First-principles data

A surface Hf atom (bonded to 6 O, and to N of the adsorbate; 1.1 Å below the adsorbate-free surface's top heavy atom) beside the adsorbed product of the step O-Hf(C5H5)(NMe2)2* + H2O → O-Hf(C5H5)(NMe2)(OH)* + HNMe2 (earlier: HfCp(NMe2)3 binds at O-H and loses NMe2 as HNMe2) on OH-terminated m-HfO2(001) (7.6 bridging OH nm⁻²) (adsorbed at an areal density of 0.95/nm²) was studied in HSE06 ΔSCF on r²SCAN+rVV10 geometries (remark: its lab check passed, but had no case like this; its calibration, in a metal, may not carry over; the product may have lower forms; less sure for a transition metal in a compound), where its Hf 4f7/2 BE (vs. E_vac of the adsorbate-free surface, one-point calibration to experiment) equals 21.55 eV.